CoSbS4 (space group C2/m, no. 12), on the lattice of CoAsS4 | DFT-HSE06 | calculated direct band gap: 1.845 eV
In2AlBAs4 (space group Amm2, no. 38), at 4 GPa | B1WC | calculated direct band gap: 0.540 eV